Calculated properties

PBEsol on HSE06 geometries gives an Os_Zn center in wurtzite ZnO (charge +1, spin 3/2, about Cs symmetry, nucleus: Os with 5 O at 1.96 to 2.25 Å, part of the defect and with the most spin) (remark: transition-metal guests' couplings missed their lab check; the ground state is unsure; much of the isotropic part may be the PAW potential's error; the PAW potential made test molecules' isotropic parts too large; the orbital term is left out, and may be large; the isotropic part lacks core polarization) a ¹⁸⁹Os isotropic hyperfine coupling constant of 139 MHz.